First-principles data

With transition-state theory on rev-vdW-DF2//r²SCAN+rVV10, we obtain for H2 adsorbed on a full inhibitor layer of aniline (bound by aniline + OH* → C6H6N* + H2O; 4.5 per nm²) on amorphous Al2O3 with 7.2 OH per nm² (1.11 nm² cell, gas at 10 Pa) (remark: r2SCAN+rVV10 missed its lab check on layers' densities and losses; one patch of a glass that a learned potential made; the slab has a lower form) a log10 θ$_{eq}$ of the intact molecule at 250 °C, neglecting reactions of -9.1. Calculations on tetrakis(dimethylamido)hafnium adsorbed on a full inhibitor layer of 3-hexyne (bound by hexyne + H* → C6H11*; 2.7 per nm²) on amorphous TiO$_{2}$ with 4.1 OH/nm² (1.46 nm² cell, gas at 10 Pa) with transition-state theory on rev-vdW-DF2//r²SCAN+rVV10 (remark: not checked against measurements; one patch of a glass that a learned potential made; with estimated vibrations) yield a log10 θ$_{eq}$ of the intact molecule at 250 °C, neglecting reactions of -11.0. With transition-state theory on HSE06-D3(BJ)//r²SCAN+rVV10, we obtain for H2 adsorbed on amorphous HfO2 with 6.7 OH per nm², carrying the product of MoOCl4 → MoOCl3* + Cl* (1.19 nm² cell, gas at 10 Pa) (remark: not checked against measurements; one patch of a glass that a learned potential made; the precursor's own reaction is doubtful; the reference surface relaxed to a lower form) a log10 θ$_{eq}$ of the intact molecule at 250 °C, neglecting reactions of -6.5. Calculations on HfCl4 adsorbed on a full inhibitor layer of trimethoxy(propyl)silane (bound by Si(nPr)(OMe)3 → SiC6H15O3* + ½ H2; 1.9 per nm²) on clean (0001) facet of Ru (1.57 nm² cell, gas at 10 Pa) with transition-state theory on optB88-vdW//r²SCAN+rVV10 (remark: not checked against measurements; with estimated vibrations) yield a log10 θ$_{eq}$ of the intact molecule at 250 °C, neglecting reactions of -3.9. Calculations on tricarbonyl(cycloheptatriene)molybdenum adsorbed on a full inhibitor layer of butanal (bound by butanal → C4H7O* + ½ H2; 5.6 per nm²) on clean TiN(100) (1.78 nm² cell, gas at 10 Pa) with transition-state theory on rev-vdW-DF2//r²SCAN+rVV10 (remark: not checked against measurements; its electronic state is in doubt; with estimated vibrations) yield a log10 θ$_{eq}$ of the intact molecule at 250 °C, neglecting reactions of -9.8. With transition-state theory on optB88-vdW//r²SCAN+rVV10, we obtain for tetrakis(dimethylamido)hafnium adsorbed on a full inhibitor layer of butanethiol (bound by BuSH → C4H9S* + ½ H2; 5.6 per nm²) on clean (110) facet of Cu (1.08 nm² cell, gas at 10 Pa) (remark: not checked against measurements; with estimated vibrations) a log10 θ$_{eq}$ of the intact molecule at 250 °C, neglecting reactions of -8.6. Calculations on Mo(C6H6)2 adsorbed on amorphous Si$_{3}$N$_{4}$ surface with 4.3 NH$_{2}$ nm⁻² and 4.3 NH nm⁻² (1.16 nm² cell, gas at 10 Pa) with transition-state theory on optB88-vdW//r²SCAN+rVV10 (remark: not checked against measurements; a structure isn't fully relaxed; one patch of a glass that a learned potential made; the slab has a lower form) yield a log10 θ$_{eq}$ of the intact molecule at 250 °C, neglecting reactions of -4.8. With transition-state theory on HSE06-D3(BJ)//r²SCAN+rVV10, we obtain for HfCl4 adsorbed on a full inhibitor layer of (dimethylamino)trimethylsilane (bound by SiMe3(NMe2) + H* → SiC3H9* + C2H7N; 3.0 per nm²), less one molecule per cell, on hydroxylated m-ZrO$_{2}$($\bar{1}$11) with 4.5 bridging OH/nm² (1.33 nm² cell, gas at 10 Pa) (remark: not checked against measurements; with estimated vibrations) a log10 θ$_{eq}$ of the intact molecule at 250 °C, neglecting reactions of 0.0. Calculations on bis(diethylamino)silane adsorbed on a full inhibitor layer of (dimethylamino)trimethylsilane (bound by SiMe3(NMe2) + H* → SiC3H9* + C2H7N; 2.8 per nm²), less one molecule per cell, on amorphous SiO$_{2}$ with 4.1 OH/nm² (1.45 nm² cell, gas at 10 Pa) with transition-state theory on ωB97M-V//r²SCAN+rVV10 (remark: not checked against measurements; one patch of a glass that a learned potential made; the slab has a lower form; with estimated vibrations) yield a log10 θ$_{eq}$ of the intact molecule at 250 °C, neglecting reactions of -7.9. With transition-state theory on rev-vdW-DF2//r²SCAN+rVV10, we obtain for (cyclopentadienyl)tris(dimethylamido)hafnium adsorbed on a full inhibitor layer of acetic acid (bound by AcOH → C2H3O2* + ½ H2; 7.4 per nm²) on clean (110) facet of W (1.48 nm² cell, gas at 10 Pa) (remark: not checked against measurements; with estimated vibrations) a log10 θ$_{eq}$ of the intact molecule at 250 °C, neglecting reactions of -11.2. With transition-state theory on r²SCAN+rVV10, we obtain for tricarbonyl(trimethylenemethane)ruthenium adsorbed on a full inhibitor layer of bis(dimethylamino)dimethylsilane (bound by SiMe2(NMe2)2 → SiC4H12N* + C2H6N*; 1.3 per nm²), less one molecule per cell, on bare C54 TiSi$_{2}$(001) surface (1.57 nm² cell, gas at 10 Pa) (remark: not checked against measurements; the slab has a lower form; with estimated vibrations) a log10 θ$_{eq}$ of the intact molecule at 250 °C, neglecting reactions of 0.0. With transition-state theory on rev-vdW-DF2//r²SCAN+rVV10, we obtain for SiH4 adsorbed on Si(110):H with one Si–H bond per top-layer atom (1.25 nm² cell, gas at 10 Pa) (remark: not checked against measurements) a log10 θ$_{eq}$ of the intact molecule at 250 °C, neglecting reactions of -8.4. With transition-state theory on r²SCAN+rVV10, we obtain for dicarbonyl(cyclopentadienyl)(ethyl)ruthenium adsorbed on bare Mo(110) (1.12 nm² cell, gas at 10 Pa) a log10 θ$_{eq}$ of the intact molecule at 250 °C, neglecting reactions of 0.0. Calculations on tricarbonyl(trimethylenemethane)ruthenium adsorbed on a full inhibitor layer of ethanol (bound by EtOH → C2H5O* + ½ H2; 5.4 per nm²), less one molecule per cell, on bare Co(0001) (1.47 nm² cell, gas at 10 Pa) with transition-state theory on rev-vdW-DF2//r²SCAN+rVV10 (remark: not checked against measurements; the reference layer relaxed to a lower form; with estimated vibrations) yield a log10 θ$_{eq}$ of the intact molecule at 250 °C, neglecting reactions of -10.6. With transition-state theory on rev-vdW-DF2//r²SCAN+rVV10, we obtain for ethanol adsorbed on AlN(0001), with NH2 on three in four of the top Al atoms and NH3 on the rest (1.00 nm² cell, gas at 10 Pa) (remark: not checked against measurements; the polar slab has an unscreened field) a log10 θ$_{eq}$ of the intact molecule at 250 °C, neglecting reactions of -8.7. Calculations on MoCl5 adsorbed on a full inhibitor layer of bis(dimethylamino)dimethylsilane (bound by SiMe2(NMe2)2 + H* → SiC4H12N* + C2H7N; 1.9 per nm²) on amorphous-like RuO$_{2}$ layer on Ru(0001) with 3.8 surface OH per nm² (modelling Ru's native oxide) (1.57 nm² cell, gas at 10 Pa) with transition-state theory on r²SCAN+rVV10 (remark: not checked against measurements; one patch of a glass that a learned potential made; the adsorbed precursor is ionized, so this holds only at about one per cell; with estimated vibrations) yield a log10 θ$_{eq}$ of the intact molecule at 400 °C, neglecting reactions of -6.4.